Computed values

Formula  Space group  Case  Method  Remark  Result
Ca3Sb2S4Te2  R-3m  +1.5% biaxial strain in the (0001) plane, other dimensions held  HSE06+D3(BJ)  -  minimum optical phonon frequency ω_min at the Γ point (imaginary modes negative) 27.18 cm⁻¹
WAs₂  P6₄22  -  DFT (PBEsol)  -  minimum optical phonon frequency ω_min at the Γ point (imaginary modes negative) -85.80 cm⁻¹
AlWO₄  Cmmm  (001)-plane biaxial strain: +1%  hybrid DFT (HSE06)  -  minimum optical phonon frequency ω_min at the Γ point (imaginary modes negative) 176.7 cm⁻¹
ZnTi  P4/nmm  lattice fixed to that of TiAg  DFT (PBEsol)  -  minimum optical phonon frequency ω_min at the Γ point (imaginary modes negative) 94.48 cm⁻¹
Ni₂CoRuSi₈  P4/mmm  -  PET-OMat-S (machine-learned potential)  -  minimum optical phonon frequency ω_min at the Γ point (imaginary modes negative) 144.3 cm⁻¹
WZn₂CdAs₄  I-42m  -  DFT (r2SCAN)  -  minimum optical phonon frequency ω_min at the Γ point (imaginary modes negative) 47.88 cm⁻¹
AuAg₃Ca₄Sb₄  Imm2  -  SevenNet-l3i5 (machine-learned potential)  -  minimum optical phonon frequency ω_min at the Γ point (imaginary modes negative) -49.66 cm⁻¹
InGa3SbAs3  Amm2  at 0.5 GPa  DFT (PBEsol)  -  minimum optical phonon frequency ω_min at the Γ point (imaginary modes negative) 43.34 cm⁻¹
Al₃Ga₃P₄As₂  P3m1  -  DFT (r2SCAN)  -  minimum optical phonon frequency ω_min at the Γ point (imaginary modes negative) 51.29 cm⁻¹; mean κ_lat (T = 300 K) 41.70 W/(m K); lattice thermal conductivity κ⊥ (normal to c) at 300 K 48.41 W/(m K); κl,avg (300 K, no isotope scattering) 42.64 W/(m K)
δ-AuSn  P63/mmc  +0.5% uniaxial strain along [11-20]  PET-OMat-S (machine-learned potential)  -  minimum optical phonon frequency ω_min at the Γ point (imaginary modes negative) 42.88 cm⁻¹
LaIrZn  P-6m2  +0.8% uniaxial strain along [1-100]  HSEsol  -  minimum optical phonon frequency ω_min at the Γ point (imaginary modes negative) 66.53 cm⁻¹
Nb₂SrBa₂O₈  R-3m  lattice fixed to that of Ba₂SrV₂O₈  DFT (PBEsol)  -  minimum optical phonon frequency ω_min at the Γ point (imaginary modes negative) -102.4 cm⁻¹; mean clamped-ion dielectric constant 4.087; long-wavelength index of refraction (isotropic average) 2.022; Δn (ne − no) 0.046
N₃SO₂F  Cc  pressurized to 0.5 GPa  r2SCAN+D3(BJ)  -  minimum optical phonon frequency ω_min at the Γ point (imaginary modes negative) 52.30 cm⁻¹
MoRu2Co  P4/mmm  -  DFT (PBEsol)  -  minimum optical phonon frequency ω_min at the Γ point (imaginary modes negative) 133.8 cm⁻¹; phonon-limited in-plane resistivity ρab at 300 K 12.06 uOhm cm; c-axis ρe-ph at 300 K 13.47 uOhm cm; electron-phonon coupling strength λ 0.445; average distance an electron travels between collisions at 300 K 7.109 nm
GaAgZr₆  Pm-3  -  DFT (PBEsol)  -  minimum optical phonon frequency ω_min at the Γ point (imaginary modes negative) 110.5 cm⁻¹; electron-phonon coupling strength λ 0.627; average distance an electron travels between collisions at 300 K 4.744 nm
VTi₄HfN₆  P3m1  -  DFT (PBEsol)  -  minimum optical phonon frequency ω_min at the Γ point (imaginary modes negative) 101.1 cm⁻¹
Y2ZnIn  Amm2  -  PET-MAD-S 1.6 (machine-learned potential)  -  minimum optical phonon frequency ω_min at the Γ point (imaginary modes negative) 95.15 cm⁻¹
Rb2SrCdAs2  P-4m2  -  DFT (r2SCAN)  -  minimum optical phonon frequency ω_min at the Γ point (imaginary modes negative) 55.88 cm⁻¹; mean κ_lat (T = 300 K) 0.730 W/(m K); lattice thermal conductivity κ⊥ (normal to c) at 300 K 0.792 W/(m K); lattice thermal conductivity in the c direction at 300 K 0.605 W/(m K); κl,avg (300 K, no isotope scattering) 0.731 W/(m K)
Al₂ZnSeTe₃  P1  uniaxially strained by -1.5% along [001]  DFT (PBEsol)  -  minimum optical phonon frequency ω_min at the Γ point (imaginary modes negative) 62.13 cm⁻¹; mean clamped-ion dielectric constant 8.284; long-wavelength index of refraction (isotropic average) 2.878
NaSrCaInBr6  R3  -  DFT (r2SCAN)  -  minimum optical phonon frequency ω_min at the Γ point (imaginary modes negative) 40.23 cm⁻¹; mean clamped-ion dielectric constant 3.165; long-wavelength index of refraction (isotropic average) 1.779; Δn (ne − no) -0.018
In₆AsSb₅  Pmm2  -  DFT (PBEsol)  -  minimum optical phonon frequency ω_min at the Γ point (imaginary modes negative) 31.49 cm⁻¹; mean κ_lat (T = 300 K) 8.973 W/(m K); κl,avg (300 K, no isotope scattering) 9.004 W/(m K)
Hf₂SrBaO₆  Imm2  -  DFT (r2SCAN)  doubtful: two programs disagree under PBEsol  minimum optical phonon frequency ω_min at the Γ point (imaginary modes negative) 23.98 cm⁻¹
BiCo₄In₄Sb₃  P-43m  uniaxial strain ∥ [110]: +2%, transverse dimensions constant  PET-OMat-S (machine-learned potential)  -  minimum optical phonon frequency ω_min at the Γ point (imaginary modes negative) 53.92 cm⁻¹
SrSnP2O8  C2/m  -  SevenNet-l3i5 (machine-learned potential)  -  minimum optical phonon frequency ω_min at the Γ point (imaginary modes negative) -28.63 cm⁻¹